Calculated properties

compound & symmetry & experiment & method & remark & computed energy gap [eV] \\
\hline
tetragonal Cu$_4$PdO$_5$ & P4$_2$/m & - & HSE06 & - & 2.6 \\
orthorhombic SnSb$_2$O$_7$ & Cmmm & - & r2SCAN+rVV10 & - & 0.4 \\
orthorhombic MgMnGeTe$_3$ & Pmn2$_1$ & - & HSE06 & - & 0.6 \\
trigonal NbGa$_3$B$_2$ & P$\bar{3}$m1 & - & r²SCAN & - & 0.0 \\
monoclinic TlSb & P2$_1$/c & - & r2SCAN+rVV10 & - & 0.0 \\
trigonal AlGeO$_3$ & P$\bar{3}$1m & - & HSE06 & - & 5.0 \\
trigonal Sr$_3$As$_4$O$_{12}$I$_2$ & P$\bar{3}$ & - & HSE06 & - & 3.8 \\
CuCd3(O2)4 & P-1 & - & r2SCAN+U & - & 0.3 \\
orthorhombic MgAl$_2$Se$_4$ & Cmmm & - & HSE06 & - & 2.1 \\
Tb2SI2 & R-3m & - & rev-vdW-DF2 & 4f levels left out & 0.0 \\
triclinic ZnSc$_2$CrO$_6$ & P$\bar{1}$ & - & r2SCAN+U & - & 1.6 \\
monoclinic Li$_6$O$_2$(O$_2$) & C2/m & - & r²SCAN & - & 4.4 \\
hexagonal BaFe$_2$O$_4$ & P6$_3$ & - & HSE06 & - & 4.6 \\
MoF3 & Cmcm & - & r2SCAN+U & - & 4.0 \\
MoRu2Cu & Cmcm & - & r²SCAN & - & 0.0 \\
trigonal AgGaPo$_2$ & P3m1 & - & r2SCAN+rVV10 & - & 0.0 \\
hexagonal TiMoC$_2$ & P6$_3$/mmc & - & r²SCAN & - & 0.0 \\
Au3AlO4 & P-1 & - & HSE06 & - & 0.4 \\
tetragonal CaF$_2$ & P4$_2$/mnm & CaF2 (Fm-3m): band gap 11.8 eV (indirect) & HSE06 & - & 9.0 \\
trigonal Rb$_2$K$_2$TiSiF$_{12}$ & P$\bar{3}$m1 & - & GW (G0W0@r2SCAN) & - & 9.7 \\
orthorhombic CsK$_6$NaGe$_4$Si$_4$ & Pbca & - & HSE06 & - & 2.2 \\
monoclinic ZnSnWSe$_5$ & C2 & - & r2SCAN+rVV10 & - & 0.5 \\
monoclinic Pb$_2$MgIrO$_6$ & C2/m & - & HSE06 & - & 0.5 \\
monoclinic Mn$_2$W$_2$O$_9$ & C2/c & - & HSE06 & - & 2.4 \\